First-principles data

formula, symmetry, case, functional, remark, result
the aqueous cleavage of the Ga-As bond of Ga(OH)2(H2O)-AsH2 (a cluster model of GaAs) by OH⁻, -, "3 further explicit waters, etchant at 1 mol/L, hydrolysis", ωB97M-V/SMD//B3LYP-D4, this method missed its lab check; includes the metal's uptake of water; the metal may hold too few waters, "Gibbs energy change ΔG for forming the prereaction complex from the separated reactants at 25 °C -46.2 kJ/mol; ΔG‡ of the first step (concerted Ga–O formation and Ga–As cleavage) measured from the separated reactants at 25 °C 36.5 kJ/mol; Gibbs energy of the intermediate relative to the separated reactants (with the bond broken and no new group other than water on the metal, 25 °C) 24.4 kJ/mol; ΔG of TS2 vs. separated reactants (H transfer, 25 °C) 25.5 kJ/mol; Gibbs free energy change from the separated reactants to the product complex at 25 °C -50.5 kJ/mol"
TiGeSb, "P4/nmm, tetragonal", relaxed using the r2SCAN functional, r²SCAN+SOC + Boltzmann transport with a constant mean free path, the same calculation in r2SCAN missed its lab check; a component's sign depends on the scattering that is assumed; so anisotropic that a polycrystal's value can lie far from the mean, ordinary Hall coefficient R_0 at 295 K in a weak field parallel to a (negative for electron-like carriers) 2.84 ×10⁻¹⁰ m³/C; low-field ordinary Hall coefficient R_H at 295 K for B ∥ c 3.68 ×10⁻¹⁰ m³/C; directionally averaged low-field Hall coefficient R_0 at T = 295 K 3.12 ×10⁻¹⁰ m³/C
gaseous P(NMe2), -, -, ωB97M(2)//PBE0-D3(BJ), -, energy of the triplet above the singlet 17.9 kJ/mol
the gas-phase addition RuO4 + BH3 → RuH(O)3(BH2O), -, -, ωB97M-V//ωB97X-D3(BJ) (ωB97X-V for some structures), not checked against measurements; DFT didn't confirm the whole path; spin-contaminated; a lower saddle may exist, H(TS) − ΣH(isolated starting reactants) at 298 K for step 2 of 2 on the singlet path -34.2 kJ/mol
gas-phase ion-pair formation e⁻ + BMe2(O2CH) → BMe2⁺ + O2CH⁻ + e⁻, -, -, PBE0-D3(BJ)//ωB97X-D3(BJ), not checked against measurements, reaction threshold energy from thermochemistry at 0 K 8.21 eV
a CuInP2S6-type monolayer of CuInP2S6, -, "at -1% biaxial strain, relaxed from a polar start, dipole pointing up", PBEsol with spin-orbit coupling, not checked against measurements, E_v(Γ) vs. top-surface vacuum level -5.725 eV; conduction band edge at Γ with respect to the vacuum level above the slab -3.968 eV
"a single W adatom on Si(110), with one H on each top Si atom", -, including any reaction with the surface, rev-vdW-DF2, "the same calculation in r2SCAN+rVV10 missed its lab check; it reacts with the surface, and a lower structure may well be missing", energy required to remove the adatom from the surface to vacuum as a free atom 5.37 eV
wurtzite Zn0.67Mg0.33O with Ca on 8.33% of the cation sites, -, "stress-free, one quasi-random Zn28Mg16Ca4O48 cell", r²SCAN+rVV10, -, mean q_B(Zn) 1.27 e; mean q_B(Mg) 1.73 e; mean q_B(Ca) 1.52 e; mean q_B(O) -1.45 e
CH2OH(ads) → CH2(ads) + OH(ads) on mixed-terminated (Al/Ni) NiAl(110), -, -, harmonic transition-state theory on RPBE//rev-vdW-DF2, -, "log10(k_1/s⁻¹), forward step, T = 200 °C 8.6; log10(k_1/s⁻¹), forward step, T = 300 °C 9.4; log10(k_1/s⁻¹), forward step, T = 400 °C 10.1; log10 of the reverse rate coefficient in s⁻¹ per surface site at 300 °C, for unit coverages of the reacting species 4.9"
substitutional Zn atom in the top layer of Mo(100), -, -, r²SCAN+rVV10 on rescaled rev-vdW-DF2 geometries, the same calculation in rev-vdW-DF2 missed its lab check on pure metals, "substitutional formation energy E_form (Zn supplied by solid zinc, Mo removed to solid molybdenum) -1.07 eV; impurity segregation energy, E(this site) − E(same site type 4.6 Å deep) -1.95 eV"
wurtzite Al0.67Sc0.33N(0001) film sandwiched between Ti-terminated TiN(111) electrodes under short-circuit conditions, -, "8 cation planes thick, ordered alloy with zigzag chains of the rarer cation, rock-salt TiN strained to fit the film, single domain, with 1/3 N added for each outermost cation at its top interface, polarized toward the top interface", r²SCAN+rVV10, not checked against measurements; the electrode is strained by up to 5.6%, change in electron barrier height at the top interface relative to the stoichiometric interface -0.14 eV
Co substituting for Al at the coincidence interface of RuAl(110) with Ti-terminated TiN(111), -, "one solute atom per 1.64 nm², matched at 13:21 surface cells, rotated by 11.3°, TiN strained by 1.7% and -1.2%", r2SCAN, "not checked against measurements; an idealized interface, with no sites tried inside the TiN; the conductor would break within itself first", "fracture-surface segregation energy of a substitutional solute relative to bulk RuAl, solute on the RuAl side (negative if bound) -0.06 eV"
Si–Cl cleavage reaction of SiCl(OH)2-Cl with OH⁻ in water, -, "3 extra explicit H2O, [etchant] = 1 M, direct route, no adduct", PBE0-D3(BJ)/SMD//B3LYP-D4, this method missed its lab check; the change with temperature is unreliable, log10 of the reaction rate per bond in 1/s from the Eyring equation at 80 °C with 1 M etchant 4.7
gaseous PCl2(OEt), -, name: dichloro(ethoxy)phosphine, ωB97X-D3(BJ), -, P–Cl interatomic distance (central atom to ligand) 2.071 angstrom; r(P-O) 1.589 angstrom; angle Cl-P-Cl 98 deg; bond angle ∠(Cl–P–O) 102 deg
polar orthorhombic (Pca21) Hf0.5Zr0.5O2 with Mg on 3.12% of the cation sites and compensating vacancies on 1.56% of the O sites, -, "(001) film at +1% biaxial strain, one quasi-random Zr16Hf15MgO63 cell", r²SCAN+rVV10, -, effective coordination of Mg atoms 5.3; average bond length l_av of Mg 2.102 angstrom; effective coordination of Hf atoms 6.7; average bond length l_av of Hf 2.134 angstrom; effective coordination of Zr atoms 6.6; average bond length l_av of Zr 2.149 angstrom
zirconium(IV) oxide, "P42/nmc, tetragonal", chromium interstitial (Cr_i), DD-RSH-CAM, -, "shortest Cr–O separation, defect charge +5 1.78 angstrom; shortest Cr–O separation, defect charge +4 1.90 angstrom; shortest Cr–O separation, defect charge +3 1.93 angstrom; shortest Cr–O separation, defect charge +2 1.94 angstrom; shortest Cr–O separation, defect charge +1 2.03 angstrom; shortest Cr–O separation, defect charge 0 2.09 angstrom"
polar orthorhombic (Pca21) HfO2 with Yb on 12.5% of the cation sites and compensating vacancies on 3.12% of the O sites, -, "zero stress, single Hf28Yb4O62 SQS, homogeneous polarization switching via the tetragonal phase", r²SCAN+rVV10, this method missed its lab check; real films switch at far lower fields, "intrinsic switching field from the maximum slope of the energy path, forward 9.7 MV/cm; intrinsic coercive field from the maximum slope of the switching path, backward 3.5 MV/cm"
pristine (100) surface of TiN, -, "bis(cyclopentadienyl)ruthenium adsorbed on a full inhibitor layer of acetic acid (bound by AcOH → C2H3O2* + ½ H2; 5.6 per nm²), cell footprint 1.78 nm², gas pressure set to 10 Pa", transition-state theory on r²SCAN+rVV10, not checked against measurements; with estimated vibrations, "log10 θ_eq of the intact molecule at 250 °C, neglecting reactions -7.9"
Ge-doped polar orthorhombic Hf0.5Zr0.5O2 (Pca2₁) with Ge on 6.25% of cation sites, -, "(001) film, -1% biaxial strain, one Hf15Zr15Ge2O64 SQS", r²SCAN+rVV10, -, mean q_B(Ge) 2.52 e; mean q_B(Hf) 2.73 e; mean q_B(Zr) 2.69 e; mean q_B(O) -1.35 e
"amorphous SiO2 after drying, with 1.4 free OH/nm² and exposed, strained Si centers", -, "N atom (bonded to 3 H, and to Si of the surface) of intact adsorbed NH3, adsorbed at a surface density of 0.69 × 10¹⁴ per cm²", r²SCAN ΔSCF on r²SCAN+rVV10 geometries, "its lab check passed, but had no case like this; one small patch, and a learned potential made the glass; the surface is metastable, as it has a lower form", nitrogen 1s ionisation energy referred to the adsorbate-free surface's vacuum level after calibration against a single measured line 408.41 eV
aqueous cleavage of the Si-O bond of Si(OH)2(O⁻)-OSiH3 (a cluster model of SiO2 in an alkali) by acid hydrolysis with H3O⁺, -, "associative alternative to the lowest reaction path identified, at 1 M etchant with 3 more explicit waters", PBE0-D3(BJ)/SMD//B3LYP-D4, this method missed its lab check, activation free energy at 25 °C (largest rise from the reactants or any earlier minimum) 74.9 kJ/mol
a-In–Ga–Zn–O with cation ratio In:Ga:Zn = 4:1:1, -, "O atom (bonded to 4 In; 3.56 Å from the defect) at an O vacancy (charge 0; the missing O was bonded to 2 In and 1 Ga; nearest metals In at 1.6 Å, In at 1.8 Å, Ga at 2.8 Å, In at 3.2 Å and In at 3.9 Å)", r2SCAN, such values missed their lab check; a learned potential made the glass; includes a lasting rearrangement of the glass, ¹⁷O QCC (C_Q) -2.59 MHz; EFG asymmetry parameter η 0.44
"a-InGaZnO4 (low density, 5.53 g/cc)", -, "O atom (bonded to 3 Ga at 1.84 to 1.95 Å), pristine structure from quench run 1", r²SCAN with semicore states, such values missed their lab check; a learned potential made the glass, ¹⁷O QCC (C_Q) 6.12 MHz
amorphous Ga-Zn oxide (Ga:Zn = 2:1), -, "O vacancy (charge +1; the missing O was bonded to 3 Ga; nearest metals Ga at 1.8 Å, Ga at 1.9 Å, Ga at 2.7 Å, Ga at 3.4 Å and Zn at 3.4 Å)", LAK on r²SCAN geometries, not checked against measurements; a learned potential made the glass; this form is never the stable one in HSE06, "standard deviation of the complete electron paramagnetic resonance line shape from hyperfine coupling to indium, gallium and hydrogen nuclei 69.4 mT; square root of the second central moment of the full EPR spectrum due to In, Ga and H hyperfine interactions without the nucleus contributing most 44.1 mT; participation ratio (PR) of the spin density as a fraction of a roughly 170-atom cell 0.053"
amorphous Ga-Zn oxide (Ga:Zn = 5:1), -, "O atom (bonded to 2 Ga and 1 Zn; 2.58 Å from the defect) at an O vacancy holding one H (charge +1; as H on metal; the missing O was bonded to 3 Ga; nearest metals Ga at 1.8 Å, Ga at 2.2 Å, Ga at 2.4 Å, Ga at 3.3 Å and Ga at 3.5 Å)", r2SCAN, such values missed their lab check; a learned potential made the glass, ¹⁷O QCC (C_Q) 4.35 MHz; EFG asymmetry parameter η 0.78
"near-interfacial V_O defect with one N atom added, a-Al2O3 on a-InGaZnO4", -, 5.1 Å from interface 2 on the amorphous Al2O3 side, HISS, one site in one model; a metastable level in HSE06; includes a wider rearrangement of the stack; an unsure charge correction; the same calculation in HSE06 missed its lab check, "trap energy E_T − E_V for the +4/+3 transition, with respect to the a-InGaZnO4 valence band 2.34 eV"
amorphous HfO2 with 6.7 OH per nm², -, "reaction O-H* + Ru(EtCp)2 → O-Ru(EtCp)* + EtCpH (Ru(EtCp)2 = bis(ethylcyclopentadienyl)ruthenium) at a full inhibitor layer of (dimethylamino)trimethylsilane (bound by SiMe3(NMe2) + H* → SiC3H9* + C2H7N; 2.5 per nm²), less one molecule per cell,, 1.19 nm² cell", r²SCAN+rVV10, "not checked against measurements; from a constrained structure, not a true saddle; one patch of a glass that a learned potential made", "transition-state energy referenced to the reactants at infinite separation 1.36 eV; activation barrier relative to the adsorbed state 2.41 eV; shift of the transition-state energy by the inhibitor, inhibited less uninhibited surface, each at its best site 0.68 eV"
reaction cyclo[C(CH2CH3)(Si)CHCHCHCH]* → (EtCp)* + Si* on Si-terminated CoSi2(111), -, -, RPBE//rev-vdW-DF2, not checked against measurements, reaction energy at infinite separation of the adsorbed species 0.47 eV
the gas-phase dissociation PhCOOH → C7H5O2 (SMILES [O]C(=O)c1ccccc1) + H, -, parent molecule: benzoic acid, r²SCAN-D4//ωB97X-D3(BJ), not checked against measurements, ΔE_diss(0 K) 4.25 eV
aqueous cleavage of the P-O bond of [P(O)(OH)2-OP(O)2(OH)]⁻ by water, -, "adduct-free direct route in pure H₂O, 3 explicit waters in addition to the reactants", ωB97M-V/SMD//B3LYP-D4, this method missed its lab check, "gas-phase electronic term ΔE‡_gas of the Gibbs energy of activation at 25 °C 184.0 kJ/mol; solvation part of ΔG_act (continuum model, T = 25 °C) -59.2 kJ/mol; zero-point component ΔE_ZPE of the Gibbs activation energy at 25 °C -3.5 kJ/mol; thermal enthalpy contribution to ΔG‡ at 25 °C 1.7 kJ/mol; entropy correction (-TΔS) to the Gibbs activation energy at 25 °C -4.7 kJ/mol"
Sn on Ga's site near the interface of amorphous Al2O3 on amorphous InGa3Zn2O8, -, 6.3 Å into the amorphous InGa3Zn2O8 from interface 1, HISS, one site in one model; shallow levels aren't counted, Fermi-level-independent charge state in the band gap of amorphous InGa3Zn2O8 1 e
reaction of SiH4 with HI to form SiH3I and H2 in the gas phase, -, -, transition-state theory with Eckart tunneling on ωB97M-V//ωB97X-D3(BJ), this method missed its lab check on rates, common logarithm of the high-pressure limiting rate coefficient in cm³ molecule⁻¹ s⁻¹ at 100 °C -34.5; common logarithm of the high-pressure limiting rate coefficient in cm³ molecule⁻¹ s⁻¹ at 200 °C -29.7; common logarithm of the high-pressure limiting rate coefficient in cm³ molecule⁻¹ s⁻¹ at 300 °C -26.5; common logarithm of the high-pressure limiting rate coefficient in cm³ molecule⁻¹ s⁻¹ at 400 °C -24.2